Task: estimate the hybrid DFT (HSE06) result for TiCu3Ag5 in Imm2 (remark: doubtful: it includes the strain energy of another functional's geometry).
Answer: energy of mixing from TiCu8 and TiAg8 in the I4/mmm structure 55.52 meV/atom